With HSE03, we obtain for the (010) surface plane of Pd<sub>5</sub>NiGeSi<sub>2</sub> (Amm2, #38) (film 16.9 angstroms in thickness) a computed bandgap of 0.00 eV. Calculations on the (11-20) surface plane of Ga<sub>4</sub>AlN<sub>2</sub>P<sub>3</sub> (R3m, #160) (film 5.4 angstroms in thickness) with HSE12s (remark: doubtful: this k-mesh is coarse for a metal) yield a VBM depth below vacuum of 5.86 eV. With DFT-LDA, we obtain for the (111) surface plane of Ti<sub>6</sub>Sn<sub>2</sub>O (Fm-3m, #225) (film 14.3 angstroms in thickness) (remark: doubtful: it includes the strain energy of another functional's geometry) a surface energy σ of 1.95 J/m^2. Calculations on an indium dopant on a zinc site (site 3 of 3) in MgCd<sub>4</sub>Zn<sub>3</sub>S<sub>8</sub> (P3m1, #156) (x_In = 11.1%) with r²SCAN yield a unit-cell parameter a of 4.032 Å, a c of 26.41 Å, a mean distance between the dopant and its 4 nearest neighbours of 2.613 Å and a change in average atomic volume of 1.845 %. With DFT-LDA, we obtain for a neutral N interstitial in GaAlNP (Pmn21) (32-atom cell, from the pure elements) (remark: doubtful: it includes the strain energy of another functional's geometry) an E<sub>form</sub> of 0.18 eV. Calculations on the (111) surface plane of L12 Fe<sub>3</sub>Ni (Pm-3m, #221) (film 6.0 angstroms in thickness) with EAM (force field) yield a surface energy σ of 1.40 J/m^2. Calculations on a neutral cadmium-on-zinc antisite defect (site 1 of 2) in Cd<sub>2</sub>ZnS<sub>2</sub>Se (Cm, #8) (24-atom cell, chemical potentials of the pure elements) with HSE yield an E<sub>form</sub> of 0.27 eV. Calculations on the (100) surface plane of PdTi<sub>2</sub>Ge<sub>2</sub> (P4/mbm, #127) (film 9.6 angstroms in thickness) with GGA-PBEsol yield a surface energy σ of 1.95 J/m^2.